DFT results

formula, space group, system, functional, remark, calculated band gap [eV]
Mg4NiO5(100) surface, "C2/m, #12", 12.8-Å-thick slab, r²SCAN, -, 0.0
RbLiZnO2(110) surface, "C2/m, #12", 12.7-Å-thick slab, r²SCAN, -, 2.1
cobalt metastannate (CoSnO3), "R-3, #148", -, revTPSS, -, 0.3
AgAl3(001) surface, "Pmmn, #59", 11.1-Å-thick slab, GGA-PBEsol, -, 0.0
LiLuSTe(11-20) surface, "P3m1, #156", 8.2-Å-thick slab, GGA-PBEsol, -, 2.2
CaO4(110) surface, "P2/m, #10", 9.1-Å-thick slab, vdW-DF3-opt2, -, 0.0
Sr5SnSe6(010) surface, "C2/m, #12", 13.1-Å-thick slab, HSE, -, 2.3
ZrNiCuSi2(100) surface, "I-4m2, #119", 3.7-Å-thick slab, DFT-LDA, -, 0.0
Mg4La5Al, "P4/mmm, #123", -, HSE, -, 0.0
Bi2STeI2, "Pm, #6", "two-dimensional (2D) nanosheet, 1L", HSE06+D3, -, 2.0
Rb3TeF, Pm-3m, -, mBJ, -, 3.9
YbCuSb(11-20) surface, "P6_3mc, #186", 8.9-Å-thick slab, rMS-RPBEl, 4f levels left out, 0.2